DFT results

Compound	Case	Functional	Remark	Result
beta-Ga2O3 (C2/m) containing 1.6×10²¹ niobium atoms per cubic centimeter in place of 4.17% of its gallium atoms	neutral dopant in a periodic supercell, site coordinated by 6 O, undoped r2SCAN lattice parameters, Cs site symmetry, without SOC	DFT (r2SCAN)	not checked against measurements; dopant states pin the Fermi level, so the carrier count is an estimate	rigid-band EF − E_CBM of the pure host at equal electron concentration 0.778 eV; rigid-band density of states at the Fermi level of the undoped host at the same electron concentration 1.3e+21 per eV per cm³
ZnO:In (P63mc, [In] = 1.2×10²¹ cm⁻³, 2.78% of Zn sites)	without spin-orbit coupling, periodic arrangement of neutral dopant atoms, undoped bulk r2SCAN cell dimensions	LAK on r2SCAN geometries	not checked against measurements	εF − εc 1.152 eV
As-substituted SnO2 (P42/mnm, Sn-site dopant fraction x = 4.17%, N_As = 1.1×10²¹ cm⁻³)	without spin-orbit coupling, periodic arrangement of neutral dopant atoms, undoped bulk r2SCAN cell dimensions	TASK on r2SCAN geometries	not checked against measurements; the Fermi level is uncertain	εF − εc 1.072 eV
SiGe:Bi (F-43m, N_Bi = 3.7×10²⁰ cm⁻³, 1.56% of Ge sites)	long-range-ordered alloy, regularly spaced neutral dopants, constrained to the pristine r2SCAN cell, no SO coupling	HSE06 on r2SCAN geometries	not checked against measurements	εF − εc 0.133 eV
SiGe (F-43m) with P on 6.25% of the Ge sites (1.5×10²¹ cm⁻³)	ordered alloy, periodic array of neutral dopants, at the undoped r2SCAN lattice, no spin-orbit coupling	TASK on r2SCAN geometries	not checked against measurements	rigid-band EF − E_CBM of the pure host at equal electron concentration 0.369 eV; rigid-band density of states at the Fermi level of the undoped host at the same electron concentration 6.4e+21 per eV per cm³
ZnO (P63mc) with Y on 6.25% of the Zn sites (2.6×10²¹ cm⁻³)	periodic array of neutral dopants, at the undoped r2SCAN lattice, no spin-orbit coupling	LAK on r2SCAN geometries	not checked against measurements	εF − εc 1.690 eV
1.85 at.% Te-substituted Si (Fd-3m, impurity density 9.2×10²⁰ cm⁻³)	without spin-orbit coupling, periodic arrangement of neutral dopant atoms, undoped bulk r2SCAN cell dimensions	TASK on r2SCAN geometries	not checked against measurements	Fermi level relative to the conduction band minimum of the undoped host at the same electron concentration with a jellium background 0.396 eV
ZnO:Sc (P63mc, [Sc] = 2.6×10²¹ cm⁻³, 6.25% of Zn sites)	without spin-orbit coupling, periodic arrangement of neutral dopant atoms, undoped bulk r2SCAN cell dimensions	HSE06 on r2SCAN geometries	not checked against measurements	rigid-band EF − E_CBM of the pure host at equal electron concentration 1.760 eV; rigid-band density of states at the Fermi level of the undoped host at the same electron concentration 3.1e+21 per eV per cm³
4H-SiC (P63mc) with a substitutional N concentration of 1.0×10²¹/cm³ (2.08% of C lattice sites)	charge-neutral periodic doping, quasicubic site bonded to 4 silicon atoms, cell fixed to the undoped r2SCAN lattice, dopant site symmetry 3m, no spin-orbit interaction	LAK on r2SCAN geometries	not checked against measurements; another form is close in energy, and other methods may prefer it	rigid-band EF − E_CBM of the pure host at equal electron concentration 0.324 eV; rigid-band density of states at the Fermi level of the undoped host at the same electron concentration 6.7e+21 per eV per cm³
InGaZnO4 (R3m) with Hf on 25% of the Zn sites (3.1×10²¹ cm⁻³)	crystal with Ga and Zn in separate layers, periodic array of neutral dopants, at the undoped r2SCAN lattice, no spin-orbit coupling	DFT (r2SCAN)	not checked against measurements; the Fermi level is uncertain	εF − εc 2.539 eV
ZnO:Hf (P63mc, [Hf] = 1.2×10²¹ cm⁻³, 2.78% of Zn sites)	without spin-orbit coupling, periodic arrangement of neutral dopant atoms, undoped bulk r2SCAN cell dimensions	LAK on r2SCAN geometries	not checked against measurements	Fermi level relative to the conduction band minimum of the undoped host at the same electron concentration with a jellium background 1.653 eV
GaAs:Se (F-43m, N_Se = 8.1×10²⁰ cm⁻³, 3.7% of As sites)	without spin-orbit coupling, periodic arrangement of neutral dopant atoms, undoped bulk r2SCAN cell dimensions	DFT (r2SCAN)	not checked against measurements; the sampled k-points may miss some valleys	Fermi level relative to the conduction band minimum of the undoped host at the same electron concentration with a jellium background 0.776 eV
InAs:S (F-43m, N_S = 2.8×10²⁰ cm⁻³, 1.56% of As sites)	periodically repeated neutral impurity, at the pure host's r2SCAN+rVV10 lattice constants, SOC not included	DFT (r2SCAN)	not checked against measurements; the sampled k-points may miss some valleys	εF − εc 1.205 eV
In2O3 (Ia-3) with Sb on 3.12% of the In sites (9.5×10²⁰ cm⁻³)	periodic array of neutral dopants, site beside 6 O, at the undoped r2SCAN lattice, site symmetry -3, no spin-orbit coupling	DFT (r2SCAN)	not checked against measurements; another form is close in energy, and other methods may prefer it; the Fermi level is uncertain	εF − εc 1.686 eV
3C-SiC (F-43m) with Sb on 3.7% of the C sites (1.8×10²¹ cm⁻³)	periodic array of neutral dopants, at the undoped r2SCAN lattice, no spin-orbit coupling	DFT (r2SCAN)	not checked against measurements	εF − εc 0.639 eV
Si3Ge (space group P-4m2) with 4.17% of the Si atoms replaced by As (1.5×10²¹ cm⁻³)	ordered alloy, periodic array of neutral dopants, site beside 2 Si and 2 Ge, at the undoped r2SCAN lattice, site symmetry mm2, no spin-orbit coupling	DFT (r2SCAN)	not checked against measurements; another form is close in energy, and other methods may prefer it; the sampled k-points may miss some valleys	εF − εc 0.481 eV